According to r²SCAN, Ag at the coincidence-site interface formed by Mo(110) and wurtzite-type AlN(000-1) with N termination (lowest-energy site, one solute atom per 0.84 nm², 6:5 surface unit cell match, twist angle 19.5°, AlN strain 1.4% and -0.6%) (remark: an idealized interface, with no sites tried inside the AlN) has a shortest Ag-N distance from the solute of 2.55 Å, a shortest Ag-Mo distance from the solute of 2.71 Å, a shortest Ag-Al distance from the solute of 2.78 Å, an atoms-in-molecules (AIM) charge of the Ag solute atom of -0.29 e, a Hirshfeld spin moment of the Ag solute of 0.00 μB and an atomic volume of the Ag solute (Voronoi) of 15.8 Å3.